According to WC, ordered CdSe0.75Te0.25 in Cm, #8 (+3.38% shear strain between [010] and [100]) has a hole mass (harmonic mean over directions) of 0.128 m_e, an energy relative to the unstrained cell of 1.074 meV/atom and a shear stress of 0.349 GPa.
According to mBJ, Al3PAs2 in P3m1, #156 (on the lattice of Ga3PAs2) has a hole mass (harmonic mean over directions) of 0.348 m_e.
According to PBEsol, ZrTi3O8 in C222 (remark: doubtful) has a hole mass (harmonic mean over directions) of 2.543 m_e.
According to mBJ, ordered In0.4Ga0.2Al0.4P in Cm, #8 has a hole mass (harmonic mean over directions) of 0.349 m_e.
According to MS2, a 2D sheet of ordered In0.5Ga0.5S0.5Se0.5 has a hole mass (harmonic mean over directions) of 0.303 m_e.
At the PBEsol level, LiCaGaP2 in I-4m2, #119 shows a hole mass (harmonic mean over directions) of 0.382 m_e, an elastic constant C11 of 147.0 GPa, an elastic constant C12 of 14.23 GPa, an elastic constant C13 of 26.67 GPa and an elastic constant C33 of 118.0 GPa.
According to revTPSS, CaSnPbCl6 in P312, #149 (-1.2% biaxial strain in the (0001) plane) has a hole mass (harmonic mean over directions) of 0.888 m_e.
At the PBE level, La4N3F3 in P2/m, #10 (-4.5% biaxial strain in the (001) plane, other dimensions held) shows a hole mass (harmonic mean over directions) of 1.069 m_e, an energy relative to the unstrained cell of 46.20 meV/atom and a mean in-plane stress, positive in tension of -10.12 GPa.